Calculated properties

Rb2KAu3Bi2 [R-3m, no. 166]
functional: r²SCAN+rVV10
nearest neighbours (Au–Bi): 2.76 Å
nearest neighbours (Rb–Rb): 3.46 Å
nearest neighbours (K–Bi): 4.02 Å

Ca12Cu6Al [Im-3, no. 204]
functional: r2SCAN
nearest neighbours (Cu–Cu): 2.37 Å
nearest neighbours (Ca–Cu): 2.93 Å
nearest neighbours (Ca–Al): 3.58 Å